Compound, System, Method, Remark, Infrared intensity per cell for polarization perpendicular to the surface [km/mol]
(101)-oriented alpha-cristobalite SiO2 with 4.9 Q3 Si-OH surface sites per nm², "band of the bend of OH bonded to Si (mixed with the Si-O stretch of O bonded to Ru and Si; motion of the slab's own bonds; the 2nd highest in wavenumber of 3 such; one mode per cell) at the reacting site after the step O-Ru(C5H5)(CO)2* + H2O → O-Ru(OH)(CO)2* + CpH (earlier: RuCpEt(CO)2 binds at O-H and loses Et as C2H6), lateral cell size 1.6 nm²", r²SCAN+rVV10, not checked against measurements; the product may have lower forms, 18